DFT results

Q: What does HSE06 give for zinc replacing aluminum (site 1 of 3) in Al₆CuPt (Pmmm) (1 out of 24) (remark: doubtful)?
A: The substitutional energy is 0.30 eV.

Task: estimate the PET-OMat-S (machine-learned potential) result for Sb substituting for Te (site 7 of 8) in Hg10SSeTe8 (P1) (1 in 16).
Answer: substitutional energy 0.82 eV

Q: What does MS2 give for selenium replacing phosphorus (site 4 of 6) in AlB₂P₃ (P3m1) (1 out of 18) (remark: doubtful: it includes the strain energy of another functional's geometry)?
A: The substitutional energy is 0.94 eV.

Q: What does r2SCAN give for indium replacing silicon (site 2 of 4) in Mo₃Ti₄HfSi₈ (Pmm2) (1 out of 16) (remark: doubtful: it includes the strain energy of another functional's geometry)?
A: The substitutional energy is 0.93 eV.

Q: What does r2SCAN+D3(BJ)+SOC give for germanium replacing arsenic (next to 4 Y and 2 Zr) in ZrY₃As₄ (Cmmm) (1 out of 16) (remark: doubtful: it includes the strain energy of another functional's geometry)?
A: The substitutional energy is 1.32 eV.

Task: estimate the PBEsol result for iodine replacing tellurium in PtMgTe (F4̄3m) (1 out of 8).
Answer: substitutional energy 1.18 eV

Q: What does LDA give for bismuth replacing silicon in tantalum disilicide (TaSi₂) (P3₂12) (1 out of 18) (remark: doubtful: it includes the strain energy of another functional's geometry)?
A: The substitutional energy is 3.26 eV.

Task: estimate the SOGGA result for phosphorus replacing silicon (site 4 of 6) in Si₁₁C (P4̄m2) (1 out of 44) (remark: doubtful: it includes the strain energy of another functional's geometry).
Answer: substitutional energy -0.17 eV

Task: estimate the HSE06 result for sodium replacing titanium (3-fold site) in alpha-titanium aluminum carbide 312 (1 out of 24).
Answer: substitutional energy 5.35 eV

Task: estimate the PBEsol result for W substituting for Cu in infinite-layer SrCuO2 (P4/mmm) (1 in 8).
Answer: substitutional energy -2.39 eV

Q: What does PBEsol give for tin replacing vanadium in VSr₂N₃ (C2/c) (1 out of 4)?
A: The substitutional energy is 5.65 eV.

Task: estimate the r2SCAN+rVV10 result for arsenic replacing sulfur (site 4 of 5) in Re₂Mo₂S₅Te₃ (Pm) (1 out of 10).
Answer: substitutional energy 0.64 eV

Q: What does PET-OMat-S (machine-learned potential) give for Cl substituting for S (next to 2 Pb and 4 Sn) in SnPbS2 (Pmmm) (1 in 12)?
A: The substitutional energy is -0.51 eV.

Q: What does r2SCAN give for antimony replacing iron in Al₃Fe₂Si (Fd3̄m) (1 out of 8) (remark: doubtful)?
A: The substitutional energy is 3.86 eV.

Q: What does PBEsol give for calcium replacing palladium (site 2 of 2) in D022 Pd₃Ta (1 out of 27)?
A: The substitutional energy is 2.47 eV.

Q: What does optB88-vdW give for rhodium replacing sulfur (site 2 of 3) in titanium trisulfide (TiS₃) (P2₁/m) (1 out of 24) (remark: doubtful: it includes the strain energy of another functional's geometry)?
A: The substitutional energy is 1.92 eV.